Calculated properties

| Crystal | Space group | System | Method | Remark | Defect formation energy at mid-gap [eV] |
|---|---|---|---|---|---|
| barytocalcite Ba<sub>0.5</sub>Ca<sub>0.5</sub>CO<sub>3</sub> | - | Tb<sub>Ca</sub> defect, Δμ at the growth limit of lowest defect ΔH<sub>f</sub> | r2SCAN with HSE06 band edges | - | 0.65 |
| Cd2GeSiP4 | I-4 | Li on Cd's site, site 2c at 0 0.5 0.25, in the growth that favours it most | r2SCAN with HSE06 band edges | - | 0.15 |
| delafossite AgRhO2 | R-3m | interstitial Rh, in the growth that favours it most | r2SCAN with HSE06 band edges | - | 4.69 |
| rock-salt magnesium selenide | - | Li<sub>i</sub> defect, Δμ at the growth limit of lowest defect ΔH<sub>f</sub> | r2SCAN with HSE06 band edges | - | 0.41 |
| monoclinic ordered Sr<sub>0.25</sub>Ca<sub>0.75</sub>HfO<sub>3</sub> | Pm, No. 6 | Sr<sub>Ca</sub> defect, 1b lattice site, (x, y, z) = (0.5, 0.5, 0.41), growth limit where this defect forms most easily | r2SCAN with HSE06 band edges | - | 0.06 |
| sinoite (disilicon dinitride oxide) | - | Ga<sub>Si</sub> defect, Δμ at the growth limit of lowest defect ΔH<sub>f</sub> | r2SCAN with HSE06 band edges | further charges may be stable | 0.93 |
| monoclinic BiO<sub>3</sub>Y<sub>3</sub> | C2/m, No. 12 | Y<sub>i</sub> defect, Δμ at the growth limit of lowest defect ΔH<sub>f</sub> | r2SCAN with HSE06 band edges | - | 4.31 |
| CdP2 | I4122 | Si on P's site, in the growth that favours it most | r2SCAN with HSE06 band edges | - | 1.54 |
| chalcopyrite zinc germanium arsenide | I-42d, No. 122 | V<sub>Ge</sub> defect, Δμ at the growth limit of lowest defect ΔH<sub>f</sub> | r2SCAN with HSE06 band edges | - | 1.71 |
| monoclinic CuOSbSe<sub>2</sub>Sr | P2<sub>1</sub>/m, No. 11 | Sn<sub>Sb</sub> defect, Δμ at the growth limit of lowest defect ΔH<sub>f</sub> | r2SCAN with HSE06 band edges | - | 0.32 |
| monoclinic Ca<sub>3</sub>Ge<sub>2</sub>P<sub>4</sub> | P2<sub>1</sub>/c, No. 14 | C<sub>P</sub> defect, Wyckoff 4e, fractional coordinates (0.04, 0.69, 0.22), defect formation energy minimized over allowed chemical potentials | r2SCAN with HSE06 band edges | further charges may be stable | 2.24 |
| monoclinic CdCu<sub>2</sub>SSe<sub>3</sub>Sn | Cm, No. 8 | F<sub>Se</sub> defect, 4b lattice site, (x, y, z) = (0.14, 0.25, 0.77), growth limit where this defect forms most easily | r2SCAN with HSE06 band edges | - | 1.05 |